First-principles data

ωB97M-V//ωB97X-D3(BJ) predicts that gaseous TaMeCl (name: chloro(methyl)tantalum) (remark: the doublet is spin-contaminated, so the true gap may differ much; a ground state's spin is unsure) has an electronic energy of the doublet relative to the quartet of -0.07 eV. scalar-relativistic r2SCAN predicts that an isolated neutral N–Os atom pair (collision: head-on, energy: CM frame, electronic state: lowest found) (remark: not checked against measurements) has a distance of closest approach (at 300 eV) of 0.663 Å, a distance of closest approach (at 1000 eV) of 0.4636 Å and a distance of closest approach (at 3000 eV) of 0.3128 Å.